Simulation summary

GGA-PBE predicts that Cs2I6LiSb (space group Fm-3m, No. 225) has a theoretical band gap of 1.69 eV.
PET-OMAD-S (machine-learned potential) gives CTiW (space group P3m1, No. 156) a volume of 12.3 Å³/atom.